DFT results

dissociative electron capture by BI yielding B⁻ + I in the gas phase | r2SCAN-D4//ωB97X-D3(BJ) (remark: not checked against measurements) | minimum energy thermochemically required for the reaction at 0 K 2.90 eV
electron-induced heterolysis GeCl2(OH)2 → GeCl2(OH)⁺ + OH⁻ in the gas phase | B2GP-PLYP-D3(BJ)//ωB97X-D3(BJ) (remark: not checked against measurements) | minimum energy thermochemically required for the reaction at 0 K 10.72 eV
gas-phase dissociative ionization e⁻ + ZrCl3(SMe) → ZrCl2(SMe)⁺ + Cl + 2 e⁻ | PBE0-D3(BJ)//ωB97X-D3(BJ) (remark: not checked against measurements) | minimum energy thermochemically required for the reaction at 0 K 12.14 eV
gas-phase ion-pair production with cation rearrangement (e⁻ + C6F12O → CF3CF2C(O)C(CF3)2⁺ + F⁻ + e⁻), parent molecule: perfluoro(2-methyl-3-pentanone) | ωB97M-V//ωB97X-D3(BJ) (remark: not checked against measurements) | minimum energy thermochemically required for the reaction at 0 K 9.14 eV
dissociative electron capture by TiH yielding Ti⁻ + H in the gas phase | r2SCAN-D4//ωB97X-D3(BJ) (remark: not checked against measurements) | minimum energy thermochemically required for the reaction at 0 K 2.16 eV
the gas-phase dissociative electron attachment e⁻ + C5Me5H → C5Me5⁻ + H, parent molecule: pentamethylcyclopentadiene | r2SCAN-D4//ωB97X-D3(BJ) (remark: not checked against measurements) | minimum energy thermochemically required for the reaction at 0 K 1.90 eV
the gas-phase dissociative electron attachment e⁻ + Ru(NMe2)3 → Ru(NMe2)2⁻ + NMe2 | PBE0-D3(BJ)//ωB97X-D3(BJ) (remark: not checked against measurements; a ground state's spin is unsure) | minimum energy thermochemically required for the reaction at 0 K 2.17 eV
I atom elimination from FeI(CO)3 upon gas-phase electron capture to leave the Fe(CO)3⁻ anion | ωB97M-V//ωB97X-D3(BJ) (remark: not checked against measurements; a ground state's spin is unsure) | minimum energy thermochemically required for the reaction at 0 K 1.14 eV
ionizing electron–molecule collision e + Se(NH2) → NH2 + Se⁺ + 2e in the gas phase | CCSD(T)//ωB97X-D3(BJ) (remark: not checked against measurements) | minimum energy thermochemically required for the reaction at 0 K 12.24 eV
dissociative electron attachment to gas-phase AuH yielding H⁻ and Au | ωB97M-V//ωB97X-D3(BJ) (remark: not checked against measurements) | minimum energy thermochemically required for the reaction at 0 K 2.19 eV
gas-phase dissociative electron attachment e⁻ + HfF4(py) → HfF3(py)⁻ (rearranged) + F, py: pyridine | B2GP-PLYP-D3(BJ)//ωB97X-D3(BJ) (remark: not checked against measurements) | minimum energy thermochemically required for the reaction at 0 K 5.08 eV
electron-induced dipolar dissociation of gaseous TeO2F into F⁻ and TeO2⁺ | CCSD(T)//ωB97X-D3(BJ) (remark: not checked against measurements; spin-contaminated) | minimum energy thermochemically required for the reaction at 0 K 9.91 eV
gas-phase ion-pair formation e⁻ + S(OMe)2 → S(OMe)⁻ + OCH3⁺ (rearranged) + e⁻ | B2GP-PLYP-D3(BJ)//ωB97X-D3(BJ) (remark: not checked against measurements) | minimum energy thermochemically required for the reaction at 0 K 8.24 eV
gas-phase dissociative electron attachment e⁻ + WOCl4(SMe2) → WOCl3(SMe2)⁻ + Cl | B2GP-PLYP-D3(BJ)//ωB97X-D3(BJ) (remark: not checked against measurements) | minimum energy thermochemically required for the reaction at 0 K 0.72 eV
the gas-phase dissociative electron attachment e⁻ + EtCOOH → C2H5⁻ + HOCO, parent molecule: propionic acid | r2SCAN-D4//ωB97X-D3(BJ) (remark: not checked against measurements) | minimum energy thermochemically required for the reaction at 0 K 4.13 eV
production of OCH3⁻ plus CF3 by dissociative attachment of a free electron to vapor-phase CF3OCH3, parent molecule: methyl trifluoromethyl ether | r2SCAN-D4//ωB97X-D3(BJ) (remark: not checked against measurements) | minimum energy thermochemically required for the reaction at 0 K 2.71 eV
gas-phase dissociative ionization e⁻ + Si(nBu)F2 → Si(nBu)F + F⁺ + 2 e⁻ | PBE0-D3(BJ)//ωB97X-D3(BJ) (remark: not checked against measurements) | minimum energy thermochemically required for the reaction at 0 K 22.65 eV
O⁺ production in the gas phase through e⁻ + OF → O⁺ + F + 2e⁻ | r2SCAN-D4//ωB97X-D3(BJ) (remark: not checked against measurements) | minimum energy thermochemically required for the reaction at 0 K 16.14 eV
Br atom elimination from VO2Br upon gas-phase electron capture to leave the VO2⁻ anion | CCSD(T)//ωB97X-D3(BJ) (remark: not checked against measurements; some of this molecule's thresholds have a large triples correction) | minimum energy thermochemically required for the reaction at 0 K 1.97 eV
gas-phase dissociative ionization e⁻ + As(OMe)3 → As(OMe)2⁺ + OCH3 + 2 e⁻ | r2SCAN-D4//ωB97X-D3(BJ) (remark: not checked against measurements) | minimum energy thermochemically required for the reaction at 0 K 10.04 eV
electron-induced dipolar dissociation of gaseous CH3CHFCH3 into H⁻ and CH3CFCH3⁺, parent molecule: 2-fluoropropane | PBE0-D3(BJ)//ωB97X-D3(BJ) (remark: not checked against measurements) | minimum energy thermochemically required for the reaction at 0 K 10.45 eV
the gas-phase dissociative ionization e⁻ + IrCp(PMe3) → Ir(PMe3)⁺ + Cp + 2 e⁻ | B2GP-PLYP-D3(BJ)//ωB97X-D3(BJ) (remark: not checked against measurements) | minimum energy thermochemically required for the reaction at 0 K 9.98 eV
electron-induced dipolar dissociation of gaseous PbOF into O⁻ and PbF⁺ | CCSD(T)//ωB97X-D3(BJ) (remark: not checked against measurements) | minimum energy thermochemically required for the reaction at 0 K 8.78 eV
dissociative electron attachment to gas-phase TiCl(NH2)3 producing TiCl(NH2)2⁻ and NH2 | r2SCAN-D4//ωB97X-D3(BJ) (remark: not checked against measurements; a ground state's spin is unsure) | minimum energy thermochemically required for the reaction at 0 K 3.21 eV